Q: What does MACE-MPA-0 (machine-learned potential) give for Pb4STe3 [R3m]?
A: The formation enthalpy is -0.4 eV per atom.

Q: What does PET-OMat-S (machine-learned potential) give for the manganese nickel zinc carbide Mn2NiZnC [P4/mmm]?
A: The lowest optical-branch frequency at the BZ center (negative for an imaginary mode) is 135.7 cm^-1.

Task: estimate the SCAN+rVV10 result for AgTeO3 [C2/m].
Answer: cell volume per atom 16 A^3/atom

Task: estimate the MACE-MPA-0+D3(BJ) (machine-learned potential) result for the indium gallium aluminum arsenide InGa2Al3As6 [P3m1] (ε_[11-20] = +1.6%, uniaxial).
Answer: strain energy per atom 1.590 meV/atom and uniaxial normal stress (compression negative) 1.332 GPa

Task: estimate the PET-OMAD-S (machine-learned potential) result for the indium tungsten oxide In6WO12 [R-3] (+5.4% [1-100]/[0001] shear strain).
Answer: strain energy per atom 8.517 meV/atom and shear component of the stress tensor 4.089 GPa

Q: What does DD-PBE0 give for Cr2SrKRbO8 [R3m] (+4.5% (0001) biaxial strain, out-of-plane dimension fixed)?
A: The calculated band gap is 6.3 eV.

Q: What does PBEsol+U give for Sr3HfMn2O9 [P-3m1]?
A: The maximum local spin moment is 2.906 μ_B.

Q: What does rMS-RPBEl give for FeCu2Al4 [R-3m] (R-3m order with 50% unlike pairs) (remark: doubtful: it includes the strain energy of another functional's geometry)?
A: The total energy with respect to the R-3m configuration with 100% unlike-atom pairs is 71.75 meV/atom.

Q: What does HSE06@PBE give for a sheet of In3GaTe4 (+1.5% uniaxial strain along a shortest lattice vector)?
A: The calculated band gap is 1.8 eV.

Q: What does r2SCAN give for the Sr-Sn-Bi compound Sr2Sn2Bi [Cmmm]?
A: The formation enthalpy is -0.7 eV per atom.

Q: What does HSE06 give for CuSc5Se6S2 [R3m] (biaxially strained by +1% in the (0001) plane)?
A: The calculated band gap is 2.0 eV.

Q: What does r2SCAN give for the cesium lithium zirconium fluoride CsLiZrF6 [P312] (biaxially strained by +3% in the (0001) plane)?
A: The reciprocal of the direction-averaged inverse hole effective mass is 2.846 m0, the strain energy per atom is 4.416 meV/atom and the average in-plane stress (σ_xx + σ_yy)/2 (tensile > 0) is 1.455 GPa.

Q: What does PBEsol give for CoK5SeO2 [P4/mmm]?
A: The B_0 is 26 GPa.

Task: estimate the rev-vdW-DF2 result for ScSeF [C2/m].
Answer: isotropic shear modulus μ (Hill approximation) 25.70 GPa, aggregate Young's modulus Y (VRH) 68.93 GPa, Voigt-Reuss-Hill Poisson ratio ν_VRH 0.341 and reciprocal of the direction-averaged inverse hole effective mass 0.735 m0

Q: What does HSE06 give for the lithium scandium bismuth oxide LiSc2BiO6 [R3] (ordered R3 structure with 100% unlike-atom pairs)?
A: The cell volume per atom is 12 A^3/atom.

Q: What does vdW-DF3-opt2 give for the Zr-Mo-Au compound Zr2MoAu [P4/mmm]?
A: The N(E) within ~0.2 eV of E_F is 0.754 states/eV per atom and the mean magnitude of the group velocity on the Fermi surface is 4.062 10⁵ m/s.

Q: What does r2SCAN give for PtNi [Pmmn] (+2% uniaxial strain along [001])?
A: The cell volume per atom is 13 A^3/atom.

Q: What does PET-OMat-S (machine-learned potential) give for the Ti-Mn-In compound TiMn4In [F-43m]?
A: The formation enthalpy is -0.1 eV per atom.

Task: estimate the HSE06 result for Cs2Mg2KTlTe4 [Cm] (+4.5% shear strain between [100] and [010]).
Answer: electron band mass 0.42 m0

Q: What does LDA give for Ag4Cu3Al [I4/mmm] (+3.6% uniaxial strain along [001], other dimensions held)?
A: The N(E) within ~0.2 eV of E_F is 0.289 states/eV per atom.

Q: What does PBEsol give for the Mn-Fe-Pt compound Mn5Fe2Pt7 [P4/mmm] (remark: not the ground state)?
A: The crystal density is 14.56 g/cc, the mean nearest-neighbour (NN) spacing is 2.634 Å, the lattice parameter a is 3.179 Å, the lattice parameter c is 19.77 Å and the average distance from the Pt site to the atoms in its nearest-neighbour shell is 2.814 Å.

Q: What does PET-OMat-S (machine-learned potential) give for Mg4SSe3 [P3m1]?
A: The isotropic shear modulus μ (Hill approximation) is 15.77 GPa, the aggregate Young's modulus Y (VRH) is 42.56 GPa, the C11 is 70.68 GPa, the C12 is 40.04 GPa, the C13 is 33.76 GPa and the C33 is 69.17 GPa.

Q: What does HSE06 give for Sn4AgAuPtCo [Cm] (using the CoNiAuAgSn4 cell parameters)?
A: The calculated band gap is 0.0 eV.

Task: estimate the optPBE-vdW result for La4OsRhFe2Si8 [Cm].
Answer: N(E) within ~0.4 eV of E_F 0.551 states/eV per atom

Q: What does PBEsol give for Ca3YPt4 [I4/mmm] (+0.75% uniaxial strain along [001])?
A: The cell volume per atom is 20 A^3/atom.

Task: estimate the r2SCAN result for In4ZnP4O [R3m].
Answer: crystal density 4.746 g/cc, mean nearest-neighbour (NN) spacing 2.385 Å, lattice parameter a 4.077 Å, lattice parameter c 48.45 Å and mean distance d_avg of the 4 nearest atoms from the O site 2.337 Å

Task: estimate the HSE06 result for the calcium iridium nickel phosphide Ca2IrNi3P4 [P-4m2] (pressure: 16 GPa).
Answer: calculated band gap 0.0 eV

Task: estimate the vdW-DF2 result for CaMgCo2Si2 [P-3m1] (at 9 GPa).
Answer: N(E) within ~0.2 eV of E_F 0.585 states/eV per atom, degree of spin polarisation around E_F -10.78 % and maximum local spin moment 0.271 μ_B

Task: estimate the PBEsol result for the thallium nickel scandium fluoride TlNiScF6 [P312].
Answer: isotropic shear modulus μ (Hill approximation) 13.29 GPa, aggregate Young's modulus Y (VRH) 35.77 GPa, C11 73.62 GPa, C12 40.21 GPa, C13 26.99 GPa and C33 39.23 GPa

Task: estimate the HSE06 result for the hafnium tin oxide Hf3SnO8 [Cmmm] (remark: doubtful).
Answer: reciprocal of the direction-averaged inverse hole effective mass 0.877 m0

Q: What does r2SCAN give for Sn3Zn3Se5Te [C2/m]?
A: The N(E) within ~0.4 eV of E_F is 0.228 states/eV per atom.

Q: What does MS2 give for Ca3WO6 [P21/c]?
A: The calculated minimum vertical band gap is 3.505 eV.